Ba2ZnO3 [#15], Ca-for-Ba substitution (site 1 of 2), 1 in 8 by DFT-HSE06 → computed maximum gap around the Fermi energy 4.365 eV, computed electronic gap between occupied and empty levels 4.365 eV